First-principles data

Calculations on an O atom (bonded to 1 In, 1 Ga and 1 Zn; 2.76 Å from the defect) at an O vacancy holding one H (charge -1; as H on metal; the missing O was bonded to 1 In and 2 Zn; nearest metals Zn at 1.2 Å, In at 1.8 Å, Zn at 2.0 Å, Zn at 3.2 Å and Zn at 3.3 Å) in a-InGaZnO (In:Ga:Zn = 2:1:3) with r2SCAN (remark: not checked against measurements; a learned potential made the glass; it may ionize in a larger cell; metals trap two of the electrons, and in HSE06 such forms are almost never as stable as charge +1; without the cell's charged background, about 0.2 eV higher per unit of positive charge; with the core hole its sign may differ) yield an initial-state O 1s core-level shift (CLS) from the mean O binding energy in the defect-free film of -0.05 eV and a defect-induced initial-state shift in the O 1s binding energy of the same atom of -0.10 eV. With binary-encounter-Bethe (BEB) theory on G0W0 levels//ωB97X-D3(BJ), we obtain for gaseous ScFCl2 (name: dichlorofluoroscandium) (remark: not checked against measurements) an electron-impact TICS at 100 eV of 10.9 Å², an electron-impact TICS at 200 eV of 8.81 Å², an electron-impact TICS at 500 eV of 5.25 Å² and an electron-impact TICS at 1000 eV of 3.20 Å². Calculations on a Cl atom (in Cl3Si; bonded to Si; Cl-Si 2.21 Å) of the adsorbed product of the step N-H* + SiCl4 → N-SiCl3* + HCl on AlN(10-10) slab with each top Al terminated by a single NH2 and each top N by a single H (surface concentration Γ = 1.08 nm⁻²) with PBEsol ΔSCF on r2SCAN+rVV10 geometries (remark: not checked against measurements; the product may have lower forms) yield a Cl 2p3/2 XPS chemical shift referenced to the Cl atom bonded to Si in the free SiCl4 molecule of -4.57 eV. With rev-vdW-DF2 on r2SCAN+rVV10 geometries, we obtain for one NH3 molecule in amorphous SiOₓ with x = 1.5 (modelled as Si44O66) (at one cell's lowest site, centred 2.45 Å from the nearest atom of the undisturbed glass, closest contact N to Si 2.10 Å) (remark: not checked against measurements; the glass is a bond-switching model) a binding energy of the dissolved species in the host (free gas as zero, negative if bound) of -0.68 eV. Calculations on an O atom (bonded to 4 In; 3.28 Å from the defect) at an O vacancy holding one H (charge +1; as H on metal; the missing O was bonded to 3 In; nearest metals In at 2.1 Å, In at 2.2 Å, In at 2.3 Å, In at 3.1 Å and In at 3.2 Å) in am-In2O3 with r2SCAN (remark: such values missed their lab check; a learned potential made the glass) yield a C_Q (e²qQ/h) of ¹⁷O of -2.69 MHz and an asymmetry η_Q of the quadrupole coupling tensor of 0.73. With PBEsol on HSE06 geometries, we obtain for a Ta–H defect pair (Ta_Hf–H_i) in monoclinic HfO2 (P21/c) (charge -1, spin 1/2, about C1 symmetry, nucleus: Ta with 1 H at 1.79 Å and 7 O at 2.07 to 2.31 Å, part of the defect and with the most spin) (remark: transition-metal guests' couplings missed their lab check; much of the isotropic part may be the PAW potential's error; the PAW potential made test molecules' isotropic parts too large; the orbital term is left out, and may be large; the isotropic part lacks core polarization) a Fermi contact term of the ¹⁸¹Ta hyperfine coupling of -305 MHz. With r2SCAN, we obtain for Nb diffusing by the vacancy mechanism in AlTa2C (P63/mmc) (on the Al sublattice, in a pair with one Al vacancy) (remark: not checked against measurements; activation energies built on it missed their lab check) an E_m in the (001) plane of 1.34 eV and a highest transition-state energy among the impurity hops, referenced to the ground-state impurity–vacancy complex of 1.34 eV. With PBEsol + non-self-consistent spin-orbit coupling on rescaled r2SCAN geometries, we obtain for a free-standing 2.33 nm thick (110) film of AlOs (Pm-3m) (number of atomic layers: 11, T: 300 K, transport axis: [001]) (remark: not checked against measurements) a G_ball/W of 32.3 G₀/nm, an area-normalized ballistic conductance of 1.08 ×10¹⁵ S/m², a (G_bal/A)/(G_bal/A)_bulk of 0.888 and a CRTA conductivity divided by the bulk value at identical τ of 0.688. With LAK on r2SCAN geometries, we obtain for an O atom (bonded to 1 In, 1 Ga and 2 Zn; 3.04 Å from the defect) at an O vacancy with one H 2.8 Å away (charge -1; as H on metal; the missing O was bonded to 3 In; the metals nearest to the vacant site are In at 1.9 Å, In at 2.0 Å, In at 2.5 Å, In at 3.1 Å and In at 3.2 Å) in a-InGaZnO (In:Ga:Zn = 4:2:3) (remark: such values missed their lab check; a learned potential made the glass; metals trap two of the electrons, and in HSE06 such forms are almost never as stable as charge +1) a C_Q (e²qQ/h) of ¹⁷O of -2.61 MHz. With HSE06-D3(BJ)//r2SCAN+rVV10, we obtain for the reaction Hf* + 4 F* + 2 CF3COOH(g) → Hf vacancy + HfF2(CF3COO)2(g) + 2 HF(g) at a top Hf atom (originally bonded to 6 F; already out on the surface, 6.3 Å from its lattice site) on F-terminated m-HfO2(-111) (18.3 F nm⁻²) (surface: rebuilt, cell area: 1.31 nm²) (remark: r2SCAN+rVV10 missed its lab check on which materials etch; the surface has many rebuilt forms, and lower ones may exist; the surface is metastable, as it has a lower form) an energy change of the overall reaction per etched atom of 2.87 eV. With HSE06, we obtain for V_O + N near the interface of a-SiO2 on a-InGaZnO4 (in the amorphous SiO2, 5.6 Å away from interface 1) (remark: one site in one model; a lower state of another sort isn't counted; not checked against measurements) an E_bind of N (isolated-atom reference, positive = stable against loss of the atom), same charge +2 with and without the atom of 0.64 eV, a binding energy of N relative to a free N atom (positive if bound), Fermi level at midgap of amorphous InGaZnO4 of 0.64 eV and an energy released on binding a free N atom, with the Fermi level at the conduction-band minimum of amorphous InGaZnO4 of 3.17 eV. With r2SCAN, we obtain for a Ga atom (bonded to 4 O; 3.04 Å from the defect) at interstitial H (charge +1; as a hydroxyl; nearest metals Ga at 2.3 Å, In at 2.8 Å, Ga at 3.0 Å, Zn at 3.1 Å and Ga at 3.2 Å) in amorphous In-Ga-Zn oxide (In:Ga:Zn = 1:4:1) (remark: not checked against measurements; a learned potential made the glass; includes a lasting rearrangement of the glass; without the cell's charged background, about 0.2 eV higher per unit of positive charge; with the core hole its sign may differ) an initial-state Ga 1s core-level shift (CLS) from the mean Ga binding energy in the defect-free film of 0.18 eV and a defect-induced initial-state shift in the Ga 1s binding energy of the same atom of 0.06 eV. Calculations on an O atom (bonded to 1 In and 2 Ga; 2.97 Å from the defect) at an O vacancy (charge +2; the missing O was bonded to 1 In and 2 Ga; nearest metals Ga at 2.1 Å, Ga at 2.4 Å, In at 2.5 Å, Ga at 3.6 Å and Ga at 3.6 Å) in amorphous In-Ga-O with In:Ga = 1:5 with r2SCAN (remark: not checked against measurements; a learned potential made the glass; includes a lasting rearrangement of the glass; without the cell's charged background, about 0.2 eV higher per unit of positive charge; with the core hole its sign may differ) yield an initial-state O 1s core-level shift (CLS) from the mean O binding energy in the defect-free film of 0.21 eV and a defect-induced initial-state shift in the O 1s binding energy of the same atom of 0.41 eV. Calculations on a Hf substitutional on Mg (Hf_Mg) in Zn3MgSe4 (P-43m) (ordered alloy) with r2SCAN with HSE06 band edges + a polaron self-interaction correction (remark: spin-orbit coupling matters here, and is left out; less sure for a partly filled d or f shell; the host's gap may be too narrow) yield a (2+/+) charge transition level above the VBM of 1.79 eV and a (2+/+) charge transition level below the CBM of 0.85 eV. With LAK on r2SCAN geometries, we obtain for an O atom (bonded to 1 In, 2 Ga and 1 Zn; 2.65 Å from the defect) at an O vacancy holding one H (charge +1; as H on metal; the missing O was bonded to 2 In and 1 Zn; nearest metals In at 2.1 Å, Zn at 2.5 Å, Zn at 2.6 Å, In at 2.7 Å and Zn at 3.2 Å) in a-InGaZnO (In:Ga:Zn = 2:1:2) (remark: such values missed their lab check; a learned potential made the glass) a C_Q (e²qQ/h) of ¹⁷O of 1.97 MHz. Calculations on a F–H defect pair (F_O–H_i) in hafnon (HfSiO4) (charge -1, spin 1/2, about C1 symmetry, nucleus: Si with 4 O at 1.62 to 1.63 Å, 2.98 Å from the atom with the most spin) with DD-PBE0 on HSE06 geometries (remark: this charge is never the stable one) yield an atomic spin population (Voronoi partitioning) of 0.002 electrons. With HSE06 on r2SCAN geometries, we obtain for an O atom (bonded to 4 Zn; 3.30 Å from the defect) at interstitial H (charge -1; as H on metal; nearest metals Ga at 1.6 Å, Ga at 2.5 Å, Zn at 2.7 Å, Ga at 2.8 Å and Zn at 3.0 Å) in amorphous Ga-Zn oxide (Ga:Zn = 1:1) (remark: such values missed their lab check; a learned potential made the glass; usually not the lowest form at this charge; includes a lasting rearrangement of the glass) a C_Q (e²qQ/h) of ¹⁷O of 1.76 MHz. Calculations on the third transition state of the Si-N bond rupture mechanism in the wet etching of SiCN by aqueous HF2⁻ (cluster model SiF3-N(CH3)SiH3) (3 further explicit waters, etchant at 1 mol/L, associative path; at this point: Si-O forms) with ωB97M-V/SMD//B3LYP-D4 yield a Si(central)–N(leaving) Wiberg index of 0.48, a net atomic charge of the silicon centre from intrinsic atomic orbitals of 2.03 e, an IAO partial charge of the leaving nitrogen atom of -0.81 e and a forming-bond Si–O Wiberg index of 0.05. Calculations on the first-order saddle point along the gas-phase oxidative-addition pathway from RhH(PF3)3 + H2O to RhH2(OH)(PF3)3 (singlet reaction channel) with ωB97X-D3(BJ) yield an imag. freq. (abs. value) of 1182 1/cm and a net Hirshfeld charge on the first reactant moiety of 0.18 e. With PBE0-D3(BJ)//ωB97X-D3(BJ), we obtain for the gas-phase dissociation ZrCl3(hmds) → ZrCl2(hmds) + Cl (hmds: bis(trimethylsilyl)amido) (remark: not checked against measurements) a 0 K bond dissociation energy of 4.94 eV. With DD-PBE0 on HSE06 geometries, we obtain for a Ge–Mn defect pair (Ge_Ga–Mn_Ga) in GaN (charge +1, spin 2, about C1 symmetry, nucleus: Mn with 4 N at 1.92 to 2.08 Å, part of the defect and with the most spin) an atomic spin population (Voronoi partitioning) of 3.773 electrons. Calculations on Be on Si's site at the Si core of the Lomer edge dislocation in SiC (F-43m) (Burgers vector 1/2⟨110⟩, line along ⟨110⟩, glide plane (001), core structure: 5/7 ring, one defect per 12.3 Å of line) with HSE06 on r2SCAN geometries (remark: not checked against measurements; the crystal between the cell's cores is strongly sheared) yield a ground-state charge of the core-segregated defect with E_F at the middle of the band gap of 0.00 e, a thermodynamically stable defect charge state in bulk, midgap Fermi level of -1 e, a core-site defect level (0/-1) above bulk E_v of 1.26 eV, a core-site defect level (-1/-2) above bulk E_v of 1.87 eV, a charge transition level ε(0/-1) in the bulk, relative to the VBM of 0.25 eV and a charge transition level ε(-1/-2) in the bulk, relative to the VBM of 1.24 eV. Calculations on one N2 molecule in WO3 in non-crystalline form with r2SCAN on r2SCAN+rVV10 geometries (remark: not checked against measurements; a learned potential made the glass; its cells are open ones, with large voids; in some cells the gas only turns or shifts at the saddle, or a lower path may be missing, or the top is approximate, as no saddle converged, or what the saddle joins is unconfirmed, or the barrier is only a lower bound for its path) yield a median permeation activation energy E_P (3 cells, maximum along the most favorable pathway through the glass, measured from the free gas) of -0.03 eV. With PBEsol, we obtain for the band of the skeletal bend at Si bonded to C, N and two O (mixed with the skeletal bend at C bonded to two C and Si; skeletal bend at CH bonded to two C; the 2nd highest in wavenumber of 3 such; one mode per cell) at the reacting site after the step N-H* + SiPh(OMe)3 → N-SiPh(OMe)2* + MeOH on β-Si3N4(0001) (NH2: 6.0 nm⁻², NH: 6.0 nm⁻²) (cell covering 1.5 square nanometres) (remark: not checked against measurements; the product may have lower forms; less sure, as it couples to atoms that were held; rough, from few k-points) an in-plane infrared intensity I_x + I_y per cell of 1.1 km/mol.